Simulation summary

monoclinic In2AlGaTe4 (C2) by LDA -> ΔHf -0.22 eV per atom